| Formula | Symmetry | Method | Highest Γ-point phonon frequency of the simulation cell [cm⁻¹] |
|---|---|---|---|
| CsRbSrSe2O8 | R3m, No. 160 | r²SCAN | 909.9 |
| Au2Mn | C2/m, No. 12 | SevenNet-0 (machine-learned potential) | 186.6 |